Calculated properties

- Mo₃Cr (P4/nmm, #129): r2SCAN meta-GGA maximum on-site magnetic moment 2.31 μ_B, magnetization 0.00 T, absolute spin polarisation at the Fermi level 0.00 %, FM stabilisation energy against the most favourable competing order -205 meV per magnetic atom
- silica (Ia-3, #206): G₀W₀@r2SCAN, before the exciton calculated G₀W₀ quasiparticle gap (excitonic effects neglected) 9.86 eV